Simulation summary

The band of the Si-O stretch of OH bonded to Si (2 modes per cell) at the reacting site after the step Hf-O-H* + GaMe3 → Hf-O-GaMe2* + CH4 (earlier: HfCl4 binds at O-H and loses Cl as HCl, then H2O replaces the grafted group's Cl with OH, releasing HCl (three times)) on low-cristobalite SiO2(101) (single-silanol coverage: 4.9 nm⁻²) (1.6 nm² cell) was studied in r2SCAN+rVV10 (remark: such values missed their lab check in r2SCAN+rVV10; the product may have lower forms), where its harmonic wavenumber of the band's lowest mode equals 944 cm-1, its harmonic wavenumber of the band's highest mode equals 959 cm-1, its harmonic wavenumber (as seen by a field normal to the surface) equals 954 cm-1 and its harmonic wavenumber (as seen by a field parallel to the surface) equals 946 cm-1.

The band of the symmetric N-H stretch of hydrogen-bonded NH2 bonded to Si (4 modes per cell) at the reacting site before the step N-H* + Hf(NMe2)4 → N-Hf(NMe2)3* + HNMe2 on β-Si3N4(10-10) with 4.5 NH2 and 4.5 NH per nm² (1.3 nm² cell) was studied in r2SCAN+rVV10 (remark: such values missed their lab check in r2SCAN+rVV10), where its harmonic wavenumber of the band's lowest mode equals 3422 cm-1 and its harmonic wavenumber of the band's highest mode equals 3432 cm-1.